| Compound | Symmetry | Case | Method | Remark | Result |
|---|---|---|---|---|---|
| reaction cod* → cyclo[CH2CH2CHCHCH2CHCHCH]* + H* on Al/Ir-terminated IrAl(110) | - | cod: 1,5-cyclooctadiene | r2SCAN+rVV10//rev-vdW-DF2 | not checked against measurements | reaction energy relative to isolated adsorbed species, without coadsorbate interactions -0.10 eV |
| gas-phase reaction Os(PF3)4 → Os(PF3)3 + PF3 | - | - | ωB97M(2)//PBE0-D3(BJ) | this method missed its lab check; a ground state's spin is unsure | bond-breaking enthalpy at 298 K 226.7 kJ mol⁻¹ |
| α-Al$_2$O$_3$ | R$\bar{3}$c | Zr-on-Al substitution neighboring H in an interstitial position, charge -1, C3 symmetry, atom: the defect's H, with 1 Al, 1 Zr and 2 O as neighbours | r²SCAN | - | on-site force constant along the stiffest axis (all other atoms fixed) 19.7 eV/Å²; on-site force constant along the intermediate principal axis (all other atoms fixed) 5.06 eV/Å²; lowest eigenvalue of the single-atom Hessian (all other atoms frozen) 4.96 eV/Å²; E$_{ZP}$(H) − E$_{ZP}$(D) in the harmonic approximation 83 meV |
| ring-closed C(CH$_2$CH$_3$)(SiI$_3$)CHCHCHCH adsorbed on the silicon-terminated (111) face of CoSi$_2$ | - | - | detailed balance with unit sticking on r2SCAN+rVV10//rev-vdW-DF2 | the same calculation in rev-vdW-DF2 missed its lab check on binding energies | log10(k$_{des}$/s⁻¹) at 200 °C 10.3; log10(k$_{des}$/s⁻¹) at 300 °C 11.7; log10(k$_{des}$/s⁻¹) at 400 °C 12.6 |
| SiO$_2$ (amorphous, surface OH: 4.1 nm⁻²) | - | band of the O-H stretch of hydrogen-bonded OH bonded to Si (the lower in wavenumber of 2 such; one mode per cell) at the reacting site before the step O-H* + Hf(NEtMe)4 → O-Hf(NEtMe)3* + HNEtMe, in-plane cell area of 1.5 nm² | GGA-PBEsol | such values missed their lab check in r2SCAN+rVV10; one small patch, and a learned potential made the glass | harm. freq. 3166 cm⁻¹ |
| isolated slab with 8 metal-atom layers built from bulk ferroelectric Pca21 ZrO$_2$ in the (110) orientation | - | c as the polar axis, biaxial strain of -1.5%, no adsorbates | r2SCAN+rVV10 | not checked against measurements; the k-mesh can miss a band edge | E$_{vac}$ − E$_{VBM}$ averaged over both surfaces 5.67 eV; mean electron affinity of the two faces 1.78 eV; computed VBM–CBM gap (counting any surface states) 3.89 eV |
| lutetium-doped Hf$_{0.5}$Zr$_{0.5}$O$_2$ in the polar Pca2_1 phase, Lu on 6.25% of cation sites with compensating V_O on 1.56% of O sites | - | (001) growth plane, -2% biaxial strain, disorder represented by a single quasi-random Hf$_{15}$Zr$_{15}$Lu$_2$O$_{63}$ supercell | r2SCAN+rVV10 | - | density (ρ) 8.535 g/cc; effective phonon frequency of the polar modes 322 cm⁻¹ |
| In-Ga-Zn oxide (amorphous, 1:4:1 metal atomic ratio) | - | O atom (bonded to 2 Ga and 1 Zn at 1.82 to 1.90 Å), no defects, quench #2 | r2SCAN with semicore states | such values missed their lab check; a learned potential made the glass | ¹⁷O quadrupolar coupling constant C_Q 5.08 MHz |
| gaseous Ta(NEt)(OEt)3 | - | - | PBE0-D3(BJ) | - | permanent electric dipole moment 1.24 D; HOMO eigenvalue -6.78 eV; computed E$_{gap}$ (HOMO-LUMO) 6.50 eV; vibrational zero-point energy 739.9 kJ mol⁻¹; absolute entropy at 298 K (standard state) 604 J/(mol K); harmonic ν̃ of the most intense IR band 1164 cm⁻¹ |
| HfSiO4 | I41/amd | vacancy of Hf, charge -1, spin 1/2, about C1 symmetry | PBEsol on HSE06 geometries | this charge is never the stable one | total spin-up minus spin-down population of the Hf atoms -0.01 electrons; total spin-up minus spin-down population of the O atoms 1.02 electrons; total spin-up minus spin-down population of the Si atoms -0.01 electrons |
| diamond C(111):H surface (one H per top-layer C) | - | band of the rock of CH3 bonded to Si (mixed with the motion of the slab's own bonds; the higher in wavenumber of 2 such; 3 modes per cell) at the reacting site after the step C-H* + SiMe3(NMe2) → C-SiMe3* + HNMe2, in-plane cell area of 0.9 nm² | r2SCAN+rVV10 | the product may have lower forms; less sure, as it couples to atoms that were held | contribution of the assigned motion to the band 67 % |
| cubic gallium arsenide GaAs | F$\bar{4}$3m | Si_Ga substitutional defect at a 90° Shockley partial with Ga core, Burgers vector 1/6⟨112⟩, line along ⟨110⟩, glide plane (111), core structure: glide set, with the double-period reconstruction, one defect per 16.0 Å of line | HSE06 on r2SCAN geometries | the same calculation in r2SCAN missed its lab check in Si; includes the potential of a charged line, which depends on the cell | E$_b$ to the dislocation (q = +1, E$_b$ > 0 attractive) 0.71 eV |
| *CH$_3$CH$_2$CH → *CH$_3$CH$_2$C + *H over Ru(10$\bar{1}$5) | - | - | harmonic transition-state theory on RPBE//rev-vdW-DF2 | - | log10 k$_{fwd}$ (s⁻¹) at 200 °C 12.0; log10 k$_{fwd}$ (s⁻¹) at 300 °C 12.2; log10 k$_{fwd}$ (s⁻¹) at 400 °C 12.3; lg(k$_{rev}$/s⁻¹) at 300 °C, site-normalised, unit coverages 8.3 |
| wurtzite AlN | - | Sb in an interstitial position, minimum-energy geometry along the jump path | GGA-PBEsol | depends on the cell's size; a rival form or path lies close; not checked against measurements | V$_{rel}$ (q = -1, E$_F$ = VBM) 28.4 Å3; defect relaxation volume in charge state -1 at E$_F$ = E$_{CBM}$ 21.8 Å3 |
| orthorhombic yttrium silicide YSi | Cmcm | Y–vacancy pair on the Si sublattice | r2SCAN + transition-state theory with r2SCAN vibrations | this method missed its lab check on diffusion in compounds; a lower path may exist; uses lower magnetic states in which it wasn't relaxed | log10 D$_d$ ∥ b (defect diffusivity in cm²/s, T = 300 °C) -35.4 |
| gaseous TiCl4(OH2) | - | name: aquatetrachlorotitanium | binary-encounter-Bethe (BEB) theory on Hartree-Fock orbitals with an ωB97M-V threshold | not checked against measurements; Hartree-Fock's electronic state may differ from DFT's | 100 eV total electron ionisation (EI) cross-section 16.7 Å²; 200 eV total electron ionisation (EI) cross-section 13.3 Å²; 500 eV total electron ionisation (EI) cross-section 7.80 Å²; 1000 eV total electron ionisation (EI) cross-section 4.73 Å² |